{"compound": "C15 HfZn2", "space_group": "Fd-3m", "method": "PET-OMat-S (machine-learned potential)", "lowest optical phonon frequency at Γ (imaginary shown as negative) [cm^-1]": 100.4}
{"compound": "GeIn2S2Te2", "space_group": "Imm2", "method": "PET-MAD-S 1.6 (machine-learned potential)", "lowest optical phonon frequency at Γ (imaginary shown as negative) [cm^-1]": -137.7}
{"compound": "IrRhAl6", "space_group": "P-6m2", "method": "PET-OMAD-S (machine-learned potential)", "lowest optical phonon frequency at Γ (imaginary shown as negative) [cm^-1]": 103.3}
{"compound": "ordered Hf0.6Ti0.4O2", "space_group": "I4/mmm", "method": "MACE-MPA-0 (machine-learned potential)", "lowest optical phonon frequency at Γ (imaginary shown as negative) [cm^-1]": -125.4}
{"compound": "InAlTe2", "space_group": "R-3m", "method": "SevenNet-l3i5 (machine-learned potential)", "lowest optical phonon frequency at Γ (imaginary shown as negative) [cm^-1]": 51.65}
{"compound": "YInB2N4", "space_group": "Pmmm", "method": "PET-MAD-S 1.6 (machine-learned potential)", "lowest optical phonon frequency at Γ (imaginary shown as negative) [cm^-1]": -723.4}
{"compound": "LiCaZn2", "space_group": "F-43m", "method": "GGA-PBEsol", "lowest optical phonon frequency at Γ (imaginary shown as negative) [cm^-1]": 104.6}
{"compound": "LaB2", "space_group": "I4/mmm", "method": "r²SCAN", "lowest optical phonon frequency at Γ (imaginary shown as negative) [cm^-1]": 118.0}
{"compound": "NbV", "space_group": "Cmmm", "system": "+1.5% shear strain between [100] and [001]", "method": "GGA-PBEsol", "lowest optical phonon frequency at Γ (imaginary shown as negative) [cm^-1]": 152.4}
{"compound": "ordered RuSi0.25Ge0.75", "space_group": "R3", "method": "PET-OMat-S (machine-learned potential)", "lowest optical phonon frequency at Γ (imaginary shown as negative) [cm^-1]": 114.2}
{"compound": "KAgMnS2", "space_group": "I-4m2", "method": "GGA-PBEsol", "remark": "not the ground state", "lowest optical phonon frequency at Γ (imaginary shown as negative) [cm^-1]": 67.12}
{"compound": "Ga2SeS", "system": "sheet", "method": "GGA-PBE", "lowest optical phonon frequency at Γ (imaginary shown as negative) [cm^-1]": 63.62}
{"compound": "HfZrNb3N5", "space_group": "Imm2", "method": "PET-OMat-S (machine-learned potential)", "lowest optical phonon frequency at Γ (imaginary shown as negative) [cm^-1]": -154.6}
{"compound": "Ba2SnTiO6", "space_group": "Fm-3m", "method": "rigid-ion Morse (force field)", "lowest optical phonon frequency at Γ (imaginary shown as negative) [cm^-1]": 125.4}
{"compound": "ordered GaTe0.5Se0.5", "system": "2D sheet, +1% uniaxial strain in its plane, at right angles to a shortest lattice vector", "method": "GGA-PBEsol", "lowest optical phonon frequency at Γ (imaginary shown as negative) [cm^-1]": 47.65}
{"compound": "HfZrTi2Se8", "space_group": "Pmm2", "method": "MACE-MPA-0+D3(BJ) (machine-learned potential)", "lowest optical phonon frequency at Γ (imaginary shown as negative) [cm^-1]": -65.88}